DFT results

| Compound | Symmetry | System | Method | Result |
|---|---|---|---|---|
| FePd2Ag | P4/mmm | - | N12 | density of states within about 0.2 eV of the Fermi level 0.738 states/eV per atom; mean Fermi velocity 4.177 10⁵ m/s; spin polarisation near the Fermi level -65.00 %; largest spin moment on one atom 2.871 μB; magnetocrystalline anisotropy (positive for an easy axis) -0.065 meV/atom; magnetocrystalline anisotropy per volume (positive for an easy axis) -0.713 MJ/m³ |
| tetragonal BaMn<sub>2</sub>In<sub>2</sub> | I4/mmm, No. 139 | - | PBEsol+SOC | density of states within about 0.2 eV of the Fermi level 1.075 states/eV per atom; largest spin moment on one atom 3.724 μB; largest orbital moment on one atom, in size 0.003 μB |
| NbPtCu4 | F-43m | +3.6% biaxial strain in the (001) plane | MS2 | density of states within about 0.2 eV of the Fermi level 0.598 states/eV per atom |
| orthorhombic Nb<sub>3</sub>W<sub>2</sub>Mo<sub>3</sub> | Immm, No. 71 | - | r2SCAN+rVV10 | density of states within about 0.2 eV of the Fermi level 0.440 states/eV per atom |
| Co2PtPdSi2 | P-4m2 | - | rSCAN | density of states within about 0.2 eV of the Fermi level 0.512 states/eV per atom |
| trigonal V<sub>3</sub>Te<sub>4</sub>Se<sub>2</sub> | P3m1, No. 156 | - | MS0 | density of states within about 0.2 eV of the Fermi level 0.288 states/eV per atom; spin polarisation near the Fermi level 34.05 %; largest spin moment on one atom 1.387 μB |
| monoclinic HfTaNbWC<sub>4</sub> | Cm, No. 8 | -1% uniaxial strain parallel to [001] | DFT (r2SCAN) | density of states within about 0.2 eV of the Fermi level 0.295 states/eV per atom; energy relative to the unstrained cell 1.805 meV/atom; uniaxial stress, positive in tension -5.158 GPa |
| tetragonal Mg<sub>2</sub>PdAl | P4/mmm, No. 123 | - | mBEEF | density of states within about 0.2 eV of the Fermi level 0.329 states/eV per atom; mean Fermi velocity 9.447 10⁵ m/s |
| ScTiMn4 | P4/mmm | - | PBEsol+SOC | density of states within about 0.2 eV of the Fermi level 1.028 states/eV per atom; largest spin moment on one atom 1.023 μB; largest orbital moment on one atom, in size 0.006 μB |
| cubic Co<sub>2</sub>GaGe | Fm-3m, No. 225 | +0.75% uniaxial strain parallel to [111] | DFT (LDA) | density of states within about 0.2 eV of the Fermi level 0.673 states/eV per atom; mean Fermi velocity 2.998 10⁵ m/s; spin polarisation near the Fermi level -1.96 %; largest spin moment on one atom 0.434 μB |
| cubic TiGa<sub>7</sub> | Fm-3m, No. 225 | under biaxial strain of +1% in the (001) plane, other dimensions fixed | PBEsol+SOC | density of states within about 0.2 eV of the Fermi level 0.540 states/eV per atom; energy relative to the unstrained cell 1.803 meV/atom; mean in-plane stress, positive in tension 1.703 GPa |
| VPdAu | Pmmm | +2% uniaxial strain along [001] | DFT-PBEsol | density of states within about 0.2 eV of the Fermi level 0.771 states/eV per atom; energy relative to the unstrained cell 3.785 meV/atom; uniaxial stress, positive in tension 4.019 GPa |
| tetragonal LuCoGa<sub>5</sub> | P4/mmm, No. 123 | +1.6% uniaxial strain parallel to [110] | hybrid DFT (HSE06) | density of states within about 0.2 eV of the Fermi level 0.208 states/eV per atom |
| In2B3N3P2 | R3m | - | MS0 | density of states within about 0.2 eV of the Fermi level 0.154 states/eV per atom |
| rhombohedral NiAu<sub>6</sub> | R-3m, No. 166 | - | SCAN+rVV10 | density of states within about 0.2 eV of the Fermi level 0.410 states/eV per atom |
| Ni2Cu | P2/m | - | TM | density of states within about 0.2 eV of the Fermi level 1.034 states/eV per atom; spin polarisation near the Fermi level -61.32 %; largest spin moment on one atom 0.576 μB |